compound & space group & functional & remark & result \\
\hline
monoclinic SrPb$_{3}$O$_{4}$ & Pm, No. 6 & LDA & - & computed E$_{gap}$ 1.8 eV \\
trigonal Sr$_{3}$Fe$_{2}$PbO$_{9}$ & P$\bar{3}$m1, No. 164 & PBEsol & doubtful: it relaxed to a cell whose proportions differ from the given one's by over 8%; without LO-TO splitting & highest Γ-point phonon frequency 654 cm-1 \\
monoclinic Pd$_{6}$AgAu$_{3}$Sn$_{2}$ & Cm, No. 8 & MS-PBEl & - & average DOS within approximately ±0.4 eV of the Fermi level 0.317 states/eV per atom \\
SrLaPSe & R3m & vdW-DF2 & - & computed lowest direct bandgap 1.432 eV \\